- AlPO3Se [P1]: r2SCAN meta-GGA lowest zone-center optical phonon frequency (negative if imaginary) 71.08 1/cm, relative permittivity ε_r (electronic contribution, averaged over directions) 2.861, long-wavelength index of refraction (isotropic average) 1.691
- TaSi2C3 [P3m1], +2% uniaxial strain along [0001], other dimensions held: HSE06 hybrid DFT lowest zone-center optical phonon frequency (negative if imaginary) 67.03 1/cm
- Cu2HgGeS2Te2 [C2]: vdW-DF2 lowest zone-center optical phonon frequency (negative if imaginary) 33.50 1/cm
- RhTiLiSi [F-43m]: DFT (PBEsol) lowest zone-center optical phonon frequency (negative if imaginary) 247.6 1/cm, relative permittivity ε_r (electronic contribution, averaged over directions) 19.36, mean phonon thermal conductivity κ_ph at a temperature of 300 K 21.62 W m-1 K-1, direction-averaged lattice contribution to the thermal conductivity at room temperature with every element isotopically pure 22.17 W m-1 K-1, long-wavelength index of refraction (isotropic average) 4.400, birefringence n_∥ − n_⊥ relative to the optic axis 0.000
- PtRuCaSi2 [I-4m2]: r2SCAN meta-GGA lowest zone-center optical phonon frequency (negative if imaginary) 144.7 1/cm
- InNi2Nb [P4/mmm]: DFT (PBEsol) lowest zone-center optical phonon frequency (negative if imaginary) 100.4 1/cm
- Na2Li2TiO4 [C2/m]: PET-OMat-S (machine-learned potential) lowest zone-center optical phonon frequency (negative if imaginary) -181.3 1/cm
- Li2CuAsS4 [I-42m]: r2SCAN meta-GGA lowest zone-center optical phonon frequency (negative if imaginary) 95.19 1/cm
- InZn2Hf3 [P4/mmm]: DFT (PBEsol) lowest zone-center optical phonon frequency (negative if imaginary) 63.22 1/cm
- Rb3LuCl6 [R-3]: r2SCAN meta-GGA lowest zone-center optical phonon frequency (negative if imaginary) 47.63 1/cm
- SnInTi6 [P-6m2]: r2SCAN meta-GGA lowest zone-center optical phonon frequency (negative if imaginary) 97.88 1/cm
- Be2HgMg2S5 [I-4m2], at 1.5 GPa: DFT (PBEsol) lowest zone-center optical phonon frequency (negative if imaginary) 37.12 1/cm, relative permittivity ε_r (electronic contribution, averaged over directions) 5.529, long-wavelength index of refraction (isotropic average) 2.351, birefringence n_∥ − n_⊥ relative to the optic axis -0.024
- Sn3Ge8Si [P3m1], +4.5% shear strain between [11-20] and [0001]: DFT (PBEsol) lowest zone-center optical phonon frequency (negative if imaginary) 31.12 1/cm
- Al3Sc5N8 [P4mm]: r2SCAN meta-GGA lowest zone-center optical phonon frequency (negative if imaginary) 36.18 1/cm
- stannite CdCu2GeTe4: vdW-DF3-opt2 lowest zone-center optical phonon frequency (negative if imaginary) 37.82 1/cm
- Al3PAs2 [P3m1]: r2SCAN meta-GGA lowest zone-center optical phonon frequency (negative if imaginary) 73.25 1/cm, mean phonon thermal conductivity κ_ph at a temperature of 300 K 62.08 W m-1 K-1, κ_L (⊥ c, 300 K) 69.31 W m-1 K-1, c-axis lattice thermal conductivity at room temperature 47.62 W m-1 K-1, direction-averaged lattice contribution to the thermal conductivity at room temperature with every element isotopically pure 62.08 W m-1 K-1
- Ga3Pd2Ca [P6/mmm]: PET-MAD-S 1.6 (machine-learned potential) lowest zone-center optical phonon frequency (negative if imaginary) 43.52 1/cm
- Pb5S2SeTe2 [C2/m]: MACE-MPA-0 (machine-learned potential) lowest zone-center optical phonon frequency (negative if imaginary) -25.54 1/cm
- Hf3Se4Te2 [P3m1]: rVV10 lowest zone-center optical phonon frequency (negative if imaginary) 17.47 1/cm
- Ba2NaKBr6 [R3]: MACE-MPA-0+D3(BJ) (machine-learned potential) lowest zone-center optical phonon frequency (negative if imaginary) 40.39 1/cm
- VF5 [P4/n], at 1.5 GPa: HSE06+D3 lowest zone-center optical phonon frequency (negative if imaginary) 63.14 1/cm
- Al4TiSc [F-43m], on the lattice of ScHfAl4: HSE06 hybrid DFT lowest zone-center optical phonon frequency (negative if imaginary) 136.9 1/cm
- 1T-TiTe2, +1.5% uniaxial strain along [1-100]: r2SCAN+D3(BJ) lowest zone-center optical phonon frequency (negative if imaginary) 103.6 1/cm
- CuSrBaO2Se [I4/mmm], +1.5% biaxial strain in the (001) plane: DFT (PBEsol) lowest zone-center optical phonon frequency (negative if imaginary) 80.10 1/cm